DFT results

HfO2/SiO2 on s-Si0.5Ge0.5(001) (pseudomorphic to Si), Ge atom (bonded to 2 Si at 2.33 to 2.37 Å and 2 Ge at 2.39 to 2.42 Å; 1.9 Å into the Si0.5Ge0.5 from the Si0.5Ge0.5/SiO2 interface at the channel's lower face) in a stack by HSE06 (remark: one small model of the interface; the alloy is an ordered stand-in) → ground-state intrinsic atomic orbital charge q_IAO of Ge -0.15 e